{"formula": "S vacancy near the interface of amorphous SiO₂ on one-layer MoS₂", "case": "1.5 Å into the monolayer MoS2 from interface 1, total charge 0, reaction: the S vacancy + H2 → 2 H on its cations", "xc": "r2SCAN+rVV10 + harmonic transition-state theory", "remark": "one path at one site in one model; a lower spin state wasn't relaxed; only H's modes are counted; no tunnelling; not checked against measurements", "kinetic isotope effect on the forward rate, hydrogen over deuterium (at 125 °C)": 1.4, "kinetic isotope effect on the forward rate, hydrogen over deuterium (at 400 °C)": 1.5, "kinetic isotope effect on the reverse rate, hydrogen over deuterium (at 125 °C)": 1.0, "kinetic isotope effect on the reverse rate, hydrogen over deuterium (at 400 °C)": 1.0}
{"formula": "dangling bond on a germanium atom with two Ge and one O nearest neighbors, in the vicinity of the GeO₂/Ge(001) interface", "case": "0.9 Å into the Ge from interface 1, total charge -1, reaction: Ge-H + H in a bond of the channel → bare Ge + H2", "xc": "r2SCAN + harmonic transition-state theory", "remark": "one path at one site in one model; the bonds that change differ from those named; only H's modes are counted; no tunnelling; not checked against measurements", "kinetic isotope effect on the forward rate, hydrogen over deuterium (at 125 °C)": 3.1, "kinetic isotope effect on the forward rate, hydrogen over deuterium (at 400 °C)": 2.1, "kinetic isotope effect on the reverse rate, hydrogen over deuterium (at 125 °C)": 3.5, "kinetic isotope effect on the reverse rate, hydrogen over deuterium (at 400 °C)": 2.6}
{"formula": "near-interface Si dangling bond backed by three Si, HfSiO₄ on Si(001)", "case": "0.5 Å into the Si from interface 2, the lower (001) face of Si against HfSiO4, total charge +1, reaction: Si-H + H in a bond of the channel → bare Si + H2", "xc": "r2SCAN + harmonic transition-state theory", "remark": "one path at one site in one model; the H2 is bound to the site; only H's modes are counted; no tunnelling; the same calculation in HSE06 missed its lab check", "kinetic isotope effect on the forward rate, hydrogen over deuterium (at 125 °C)": 2.1, "kinetic isotope effect on the forward rate, hydrogen over deuterium (at 400 °C)": 1.7, "kinetic isotope effect on the reverse rate, hydrogen over deuterium (at 125 °C)": 2.3, "kinetic isotope effect on the reverse rate, hydrogen over deuterium (at 400 °C)": 2.0}
{"formula": "an O vacancy near the interface of amorphous SiO2 on amorphous InGaZnO4 (model 2)", "case": "1.2 Å into the amorphous InGaZnO4 from interface 1, total charge 0, reaction: the O vacancy + H2 → 2 H on its cations", "xc": "r2SCAN + harmonic transition-state theory", "remark": "one path at one site in one model; only H's modes are counted, with one too many at the saddle; no tunnelling; not checked against measurements", "kinetic isotope effect on the forward rate, hydrogen over deuterium (at 125 °C)": 2.4, "kinetic isotope effect on the forward rate, hydrogen over deuterium (at 400 °C)": 1.8}
{"formula": "a regular Al-O bond near the interface of amorphous HfO2 on amorphous Al2O3", "case": "1.3 Å into the amorphous Al2O3 from interface 1, total charge 0, reaction: Al-O + H2 → Al-H + H-O", "xc": "r2SCAN + harmonic transition-state theory", "remark": "one path at one site in one model; the bonds that change differ from those named; only H's modes are counted, with one too many at the saddle; no tunnelling; not checked against measurements", "kinetic isotope effect on the forward rate, hydrogen over deuterium (at 125 °C)": 1.4, "kinetic isotope effect on the forward rate, hydrogen over deuterium (at 400 °C)": 1.3, "kinetic isotope effect on the reverse rate, hydrogen over deuterium (at 125 °C)": 1.6, "kinetic isotope effect on the reverse rate, hydrogen over deuterium (at 400 °C)": 1.2}
{"formula": "a regular Si-O bond near the interface of orthorhombic Hf0.5Zr0.5O2(100) on amorphous SiO2", "case": "0.6 Å into the amorphous SiO2 from interface 1, total charge 0, reaction: among the atoms of Si-O + HF, a step that breaks Hf-O, Hf-O, Si-O, Si-F and O-H and forms Hf-O, Hf-O, Si-F, Si-O and O-H", "xc": "r2SCAN + harmonic transition-state theory", "remark": "one path at one site in one model; a more direct path may be much lower; may include a change elsewhere in the stack; more than one step, with one saddle converged; only H's modes are counted, with one too many at the saddle; no tunnelling; not checked against measurements", "kinetic isotope effect on the forward rate, hydrogen over deuterium (at 125 °C)": 1.2, "kinetic isotope effect on the forward rate, hydrogen over deuterium (at 400 °C)": 1.1, "kinetic isotope effect on the reverse rate, hydrogen over deuterium (at 125 °C)": 1.0, "kinetic isotope effect on the reverse rate, hydrogen over deuterium (at 400 °C)": 1.0}
{"formula": "dangling bond on an As atom bonded to one Al, one Ga and one In, near the interface of Al₂O₃ with As-terminated In₀.₅Ga₀.₅As(001)", "case": "1.0 Å into the In0.5Ga0.5As from interface 2, the lower As-terminated (001) face of In0.5Ga0.5As against Al2O3, total charge +1, reaction: As-H + H in a bond of the channel → bare As + H2", "xc": "r2SCAN + harmonic transition-state theory", "remark": "one path at one site in one model; the bonds that change differ from those named; more than one step, with one saddle converged; only H's modes are counted, with one too many at the saddle; no tunnelling; not checked against measurements", "kinetic isotope effect on the forward rate, hydrogen over deuterium (at 125 °C)": 1.5, "kinetic isotope effect on the forward rate, hydrogen over deuterium (at 400 °C)": 1.2, "kinetic isotope effect on the reverse rate, hydrogen over deuterium (at 125 °C)": 1.8, "kinetic isotope effect on the reverse rate, hydrogen over deuterium (at 400 °C)": 1.5}
{"formula": "single O vacancy near where noncrystalline Al₂O₃ meets the (112̄0) face of ZnO", "case": "5.5 Å into the ZnO from interface 1, total charge +1, reaction: H in the O vacancy → the vacancy + H on a nearby anion", "xc": "r2SCAN + harmonic transition-state theory", "remark": "one path at one site in one model; only H's modes are counted; no tunnelling; not checked against measurements", "kinetic isotope effect on the forward rate, hydrogen over deuterium (at 125 °C)": 1.4, "kinetic isotope effect on the forward rate, hydrogen over deuterium (at 400 °C)": 1.4}
{"formula": "oxygen vacancy (V_O) close to the interface between amorphous La₂O₃ and amorphous SiO₂", "case": "0.5 Å into the amorphous La2O3 from interface 1, total charge +2, reaction: H in the O vacancy + H on a nearby anion → the vacancy + H2", "xc": "r2SCAN + harmonic transition-state theory", "remark": "one path at one site in one model; more than one step, with one saddle converged; only H's modes are counted; no tunnelling; not checked against measurements", "kinetic isotope effect on the forward rate, hydrogen over deuterium (at 125 °C)": 3.0, "kinetic isotope effect on the forward rate, hydrogen over deuterium (at 400 °C)": 1.9}
{"formula": "V_S near the h-BN/1L-MoS₂ interface", "case": "1.5 Å into the monolayer MoS2 from interface 1, total charge 0, reaction: the S vacancy + H2 → 2 H on its cations", "xc": "r2SCAN+rVV10 + harmonic transition-state theory", "remark": "one path at one site in one model; may include a change elsewhere in the stack; a lower spin state wasn't relaxed; only H's modes are counted; no tunnelling; not checked against measurements", "kinetic isotope effect on the forward rate, hydrogen over deuterium (at 125 °C)": 1.6, "kinetic isotope effect on the forward rate, hydrogen over deuterium (at 400 °C)": 1.6, "kinetic isotope effect on the reverse rate, hydrogen over deuterium (at 125 °C)": 1.0, "kinetic isotope effect on the reverse rate, hydrogen over deuterium (at 400 °C)": 1.1}
{"formula": "intact In–O bond near the amorphous Al₂O₃/amorphous In₃GaZn₂O₈ interface", "case": "1.7 Å into the amorphous In3GaZn2O8 from interface 1, total charge 0, reaction: among the atoms of In-O + HF, a step that breaks In-O, Zn-O, O-Al and O-H and forms Ga-F, In-O, In-O and O-H", "xc": "r2SCAN + harmonic transition-state theory", "remark": "one path at one site in one model; a more direct path may be much lower; only H's modes are counted; no tunnelling; not checked against measurements", "kinetic isotope effect on the forward rate, hydrogen over deuterium (at 125 °C)": 1.6, "kinetic isotope effect on the forward rate, hydrogen over deuterium (at 400 °C)": 1.4, "kinetic isotope effect on the reverse rate, hydrogen over deuterium (at 125 °C)": 2.0, "kinetic isotope effect on the reverse rate, hydrogen over deuterium (at 400 °C)": 1.6}
{"formula": "intact Al–O bond near the amorphous Al₂O₃/amorphous InGa₃Zn₂O₈ interface", "case": "0.8 Å into the amorphous Al2O3 from interface 2, total charge 0, reaction: Al-O + H2 → Al-H + H-O", "xc": "r2SCAN + harmonic transition-state theory", "remark": "one path at one site in one model; only H's modes are counted, with one too many at the saddle; no tunnelling; not checked against measurements", "kinetic isotope effect on the forward rate, hydrogen over deuterium (at 125 °C)": 1.5, "kinetic isotope effect on the forward rate, hydrogen over deuterium (at 400 °C)": 1.4, "kinetic isotope effect on the reverse rate, hydrogen over deuterium (at 125 °C)": 1.5, "kinetic isotope effect on the reverse rate, hydrogen over deuterium (at 400 °C)": 1.2}
{"formula": "In dangling bond (back-bonded to two As and one O) near the HfO₂/In-terminated InAs(001) interface", "case": "0.3 Å into the InAs from interface 1, the upper cation-terminated (001) face of InAs against HfO2, total charge +1, reaction: In-H + H in a bond of the channel → bare In + H2", "xc": "r2SCAN + harmonic transition-state theory", "remark": "one path at one site in one model; the bonds that change differ from those named; only H's modes are counted; no tunnelling; not checked against measurements", "kinetic isotope effect on the forward rate, hydrogen over deuterium (at 125 °C)": 1.6, "kinetic isotope effect on the forward rate, hydrogen over deuterium (at 400 °C)": 1.5, "kinetic isotope effect on the reverse rate, hydrogen over deuterium (at 125 °C)": 2.6, "kinetic isotope effect on the reverse rate, hydrogen over deuterium (at 400 °C)": 2.2}
{"formula": "regular O atom near the interface of amorphous SiO2 on β-Ga2O3(-201)", "case": "0.4 Å into the amorphous SiO2 from interface 2, total charge +1, reaction: O-H → H on another O, sought towards the channel's middle", "xc": "r2SCAN + harmonic transition-state theory", "remark": "one path at one site in one model; only H's modes are counted; no tunnelling; not checked against measurements", "kinetic isotope effect on the forward rate, hydrogen over deuterium (at 125 °C)": 3.6, "kinetic isotope effect on the forward rate, hydrogen over deuterium (at 400 °C)": 2.4, "kinetic isotope effect on the reverse rate, hydrogen over deuterium (at 125 °C)": 3.7, "kinetic isotope effect on the reverse rate, hydrogen over deuterium (at 400 °C)": 2.4}
{"formula": "an N dangling bond (backed by two Si) near the interface of Si3N4 on Si(001)", "case": "0.5 Å into the amorphous Si3N4 from interface 2, total charge 0, reaction: N• + H2 → N-H + H", "xc": "r2SCAN + harmonic transition-state theory", "remark": "one path at one site in one model; the released atom ends up bonded, not free; a carrier stays in the bands, so the reacting atoms have another charge; only H's modes are counted; no tunnelling; not checked against measurements", "kinetic isotope effect on the forward rate, hydrogen over deuterium (at 125 °C)": 2.9, "kinetic isotope effect on the forward rate, hydrogen over deuterium (at 400 °C)": 2.3, "kinetic isotope effect on the reverse rate, hydrogen over deuterium (at 125 °C)": 5.2, "kinetic isotope effect on the reverse rate, hydrogen over deuterium (at 400 °C)": 2.7}
{"formula": "a Si dangling bond (backed by three N) near the interface of Si3N4 on the polar faces of GaN", "case": "1.0 Å into the amorphous Si3N4 from interface 2, the N face, (000-1), of GaN against Si3N4, total charge 0, reaction: Si• + H2O → Si-OH + H", "xc": "r2SCAN + harmonic transition-state theory", "remark": "one path at one site in one model; the released atom ends up bonded, not free; only H's modes are counted, with one too many at the saddle; no tunnelling; not checked against measurements", "kinetic isotope effect on the forward rate, hydrogen over deuterium (at 125 °C)": 1.1, "kinetic isotope effect on the forward rate, hydrogen over deuterium (at 400 °C)": 1.1}
{"formula": "O vacancy near the interface of amorphous HfO₂ on one-layer MoS₂", "case": "3.1 Å into the amorphous HfO2 from interface 1, total charge +1, reaction: H in the O vacancy → the vacancy + H on a nearby anion", "xc": "r2SCAN+rVV10 + harmonic transition-state theory", "remark": "one path at one site in one model; only H's modes are counted; no tunnelling; not checked against measurements", "kinetic isotope effect on the forward rate, hydrogen over deuterium (at 125 °C)": 1.7, "kinetic isotope effect on the forward rate, hydrogen over deuterium (at 400 °C)": 1.5}
{"formula": "a Ge dangling bond (backed by two Si and one Ge) near the interface of SiO2 on relaxed Si0.25Ge0.75(001)", "case": "0.9 Å into the Si0.25Ge0.75 from interface 1, total charge +1, reaction: Ge-H + H in a bond of the channel → bare Ge + H2", "xc": "r2SCAN + harmonic transition-state theory", "remark": "one path at one site in one model; only H's modes are counted; no tunnelling; the same calculation in HSE06 missed its lab check", "kinetic isotope effect on the forward rate, hydrogen over deuterium (at 125 °C)": 3.1, "kinetic isotope effect on the forward rate, hydrogen over deuterium (at 400 °C)": 2.0, "kinetic isotope effect on the reverse rate, hydrogen over deuterium (at 125 °C)": 4.1, "kinetic isotope effect on the reverse rate, hydrogen over deuterium (at 400 °C)": 2.7}
{"formula": "regular O atom near the interface of amorphous Al2O3 on β-Ga2O3(-201)", "case": "5.4 Å into the amorphous Al2O3 from interface 2, total charge +1, reaction: O-H → H on another O, sought towards the channel's middle", "xc": "r2SCAN + harmonic transition-state theory", "remark": "one path at one site in one model; the reactants have a lower arrangement; only H's modes are counted; no tunnelling; not checked against measurements", "kinetic isotope effect on the forward rate, hydrogen over deuterium (at 125 °C)": 3.3, "kinetic isotope effect on the forward rate, hydrogen over deuterium (at 400 °C)": 2.1}
{"formula": "an O vacancy near the interface of amorphous HfO2 on amorphous In2O3", "case": "0.0 Å into the amorphous HfO2 from interface 1, total charge +2, reaction: H in the O vacancy + H on a nearby anion → the vacancy + H2", "xc": "r2SCAN + harmonic transition-state theory", "remark": "one path at one site in one model; an end point may not be fully relaxed; may include a change elsewhere in the stack; the start differs between HSE06 and r2SCAN; only H's modes are counted; no tunnelling; not checked against measurements", "kinetic isotope effect on the forward rate, hydrogen over deuterium (at 125 °C)": 2.0, "kinetic isotope effect on the forward rate, hydrogen over deuterium (at 400 °C)": 1.7}
{"formula": "Si dangling bond bonded to two C atoms and one N atom near the interface between nitrided SiO2 and 4H-SiC(11-20)", "case": "0.6 Å into the 4H-SiC from interface 1, total charge 0, reaction: Si-H + H2O → Si-OH + H2", "xc": "r2SCAN + harmonic transition-state theory", "remark": "one path at one site in one model; only H's modes are counted; no tunnelling; not checked against measurements", "kinetic isotope effect on the forward rate, hydrogen over deuterium (at 125 °C)": 4.4, "kinetic isotope effect on the forward rate, hydrogen over deuterium (at 400 °C)": 2.6, "kinetic isotope effect on the reverse rate, hydrogen over deuterium (at 125 °C)": 2.2, "kinetic isotope effect on the reverse rate, hydrogen over deuterium (at 400 °C)": 2.1}
{"formula": "oxygen vacancy (V_O) close to the interface between amorphous HfO₂ and amorphous InGaZn₄O₇", "case": "1.8 Å into the amorphous InGaZn4O7 from interface 1, total charge +2, reaction: H in the O vacancy + H on a nearby anion → the vacancy + H2", "xc": "r2SCAN + harmonic transition-state theory", "remark": "one path at one site in one model; the reactants have a lower arrangement; only H's modes are counted, with one too many at the saddle; no tunnelling; not checked against measurements", "kinetic isotope effect on the forward rate, hydrogen over deuterium (at 125 °C)": 1.8, "kinetic isotope effect on the forward rate, hydrogen over deuterium (at 400 °C)": 1.3}
{"formula": "near-interface Si dangling bond backed by three Si, Si₂N₂O on Si(001)", "case": "1.0 Å into the Si from interface 2, total charge 0, reaction: Si-H + H′2 → Si-H′ + HH′", "xc": "r2SCAN + harmonic transition-state theory", "remark": "one path at one site in one model; only H's modes are counted; no tunnelling; the same calculation in HSE06 missed its lab check", "kinetic isotope effect on the forward rate, hydrogen over deuterium (at 125 °C)": 1.7, "kinetic isotope effect on the forward rate, hydrogen over deuterium (at 400 °C)": 1.7, "kinetic isotope effect on the reverse rate, hydrogen over deuterium (at 125 °C)": 1.7, "kinetic isotope effect on the reverse rate, hydrogen over deuterium (at 400 °C)": 1.7}
{"formula": "oxygen vacancy (V_O) close to the interface between amorphous Al₂O₃ and amorphous InGaZnO₄", "case": "2.4 Å into the amorphous InGaZnO4 from interface 1, total charge +2, reaction: H in the O vacancy + H on a nearby anion → the vacancy + H2", "xc": "r2SCAN + harmonic transition-state theory", "remark": "one path at one site in one model; the reactants have a lower arrangement; only H's modes are counted, with one too many at the saddle; no tunnelling; not checked against measurements", "kinetic isotope effect on the forward rate, hydrogen over deuterium (at 125 °C)": 2.0, "kinetic isotope effect on the forward rate, hydrogen over deuterium (at 400 °C)": 1.4}
{"formula": "SiO₂/Si(001) (model 2)", "case": "Si dangling bond (backed by three Si, a model of the Pb1 centre) near the interface, 1.1 Å into the Si from interface 2, total charge 0, reaction: Si• + H2 → Si-H + H", "xc": "r2SCAN + harmonic transition-state theory", "remark": "one path at one site in one model; the released atom ends up bonded, not free; only H's modes are counted; no tunnelling; the same calculation in HSE06 missed its lab check", "kinetic isotope effect on the forward rate, hydrogen over deuterium (at 125 °C)": 4.2, "kinetic isotope effect on the forward rate, hydrogen over deuterium (at 400 °C)": 2.8, "kinetic isotope effect on the reverse rate, hydrogen over deuterium (at 125 °C)": 3.1, "kinetic isotope effect on the reverse rate, hydrogen over deuterium (at 400 °C)": 2.0}
{"formula": "oxygen vacancy near the Al₂O₃/Al₀.₂₅Ga₀.₇₅N(0001) interface", "case": "0.8 Å into the amorphous Al2O3 from interface 1, the Ga face, (0001), of Al0.25Ga0.75N against Al2O3, total charge 0, reaction: the O vacancy + H2 → 2 H on its cations", "xc": "r2SCAN + harmonic transition-state theory", "remark": "one path at one site in one model; an end point may not be fully relaxed; more than one step, with one saddle converged; only H's modes are counted; no tunnelling; not checked against measurements", "kinetic isotope effect on the forward rate, hydrogen over deuterium (at 125 °C)": 4.4, "kinetic isotope effect on the forward rate, hydrogen over deuterium (at 400 °C)": 2.8}
{"formula": "oxygen vacancy (V_O) close to the interface between amorphous HfO₂ and amorphous InGa₃Zn₂O₈", "case": "5.5 Å into the amorphous HfO2 from interface 2, total charge +1, reaction: H in the O vacancy → the vacancy + H on a nearby anion", "xc": "r2SCAN + harmonic transition-state theory", "remark": "one path at one site in one model; only H's modes are counted, with one too many at the saddle; no tunnelling; not checked against measurements", "kinetic isotope effect on the forward rate, hydrogen over deuterium (at 125 °C)": 1.4, "kinetic isotope effect on the forward rate, hydrogen over deuterium (at 400 °C)": 1.1, "kinetic isotope effect on the reverse rate, hydrogen over deuterium (at 125 °C)": 2.8, "kinetic isotope effect on the reverse rate, hydrogen over deuterium (at 400 °C)": 1.7}
{"formula": "O vacancy near the interface of monoclinic HfO₂(001) on amorphous SiO₂", "case": "0.6 Å into the amorphous SiO2 from interface 1, total charge +1, reaction: H in the O vacancy → the vacancy + H on a nearby anion", "xc": "r2SCAN + harmonic transition-state theory", "remark": "one path at one site in one model; only H's modes are counted, with one too many at the saddle; no tunnelling; not checked against measurements", "kinetic isotope effect on the forward rate, hydrogen over deuterium (at 125 °C)": 1.3, "kinetic isotope effect on the forward rate, hydrogen over deuterium (at 400 °C)": 1.1, "kinetic isotope effect on the reverse rate, hydrogen over deuterium (at 125 °C)": 2.5, "kinetic isotope effect on the reverse rate, hydrogen over deuterium (at 400 °C)": 1.7}
{"formula": "intact Al–O bond near the amorphous Al₂O₃/amorphous InGaZn₄O₇ interface", "case": "1.3 Å into the amorphous Al2O3 from interface 2, total charge 0, reaction: Al-O + H2 → Al-H + H-O", "xc": "r2SCAN + harmonic transition-state theory", "remark": "one path at one site in one model; more than one step, with one saddle converged; only H's modes are counted, with one too many at the saddle; no tunnelling; not checked against measurements", "kinetic isotope effect on the forward rate, hydrogen over deuterium (at 125 °C)": 0.5, "kinetic isotope effect on the forward rate, hydrogen over deuterium (at 400 °C)": 0.8, "kinetic isotope effect on the reverse rate, hydrogen over deuterium (at 125 °C)": 0.8, "kinetic isotope effect on the reverse rate, hydrogen over deuterium (at 400 °C)": 0.9}
{"formula": "an O vacancy near the interface of amorphous Al2O3 on amorphous SiO2", "case": "5.2 Å into the amorphous Al2O3 from interface 1, total charge +1, reaction: H in the O vacancy → the vacancy + H on a nearby anion", "xc": "r2SCAN + harmonic transition-state theory", "remark": "one path at one site in one model; only H's modes are counted, with one too many at the saddle; no tunnelling; not checked against measurements", "kinetic isotope effect on the forward rate, hydrogen over deuterium (at 125 °C)": 0.5, "kinetic isotope effect on the forward rate, hydrogen over deuterium (at 400 °C)": 0.7}
{"formula": "Ga DB backed by three N atoms near the interface of SiO₂ with the polar faces of GaN", "case": "0.7 Å into the GaN from interface 1, the Ga face, (0001), of GaN against SiO2, total charge 0, reaction: Ga-H + H′2 → Ga-H′ + HH′", "xc": "r2SCAN + harmonic transition-state theory", "remark": "one path at one site in one model; an end point may not be fully relaxed; more than one step, with one saddle converged; only H's modes are counted, with one too many at the saddle; no tunnelling; not checked against measurements", "kinetic isotope effect on the forward rate, hydrogen over deuterium (at 125 °C)": 1.4, "kinetic isotope effect on the forward rate, hydrogen over deuterium (at 400 °C)": 1.2}
{"formula": "dangling bond on a Si atom with two Si-Ge bonds and one Si-O bond near the interface of a HfO₂/SiO₂ gate stack on Si₀.₇₅Ge₀.₂₅(001) pseudomorphically strained to Si", "case": "0.4 Å into the Si0.75Ge0.25 from interface 4, the lower (001) face of Si0.75Ge0.25 against SiO2, total charge 0, reaction: among the atoms of Si-H + HCl, a step that breaks Si-H, O-H and Hf-Cl and forms Si-Cl and H-H", "xc": "r2SCAN + harmonic transition-state theory", "remark": "one path at one site in one model; a more direct path may be much lower; only H's modes are counted, with one too many at the saddle; no tunnelling; not checked against measurements", "kinetic isotope effect on the forward rate, hydrogen over deuterium (at 125 °C)": 2.1, "kinetic isotope effect on the forward rate, hydrogen over deuterium (at 400 °C)": 1.3}